Calculated properties

crystal	case	functional	remark	base-10 logarithm of the equilibrium fractional coverage of the intact adsorbate at 400 °C, without reactions
a-SiO2 (4.1 OH/nm²)	MoF6 adsorbed on a full inhibitor layer of ethanol (bound by EtOH + OH* → C2H5O* + H2O; 3.4 per nm²), lateral cell area 1.45 nm², under 10 Pa of gas	transition-state theory on rev-vdW-DF2//r2SCAN+rVV10	not checked against measurements; one patch of a glass that a learned potential made; the slab has a lower form; with estimated vibrations	-10.0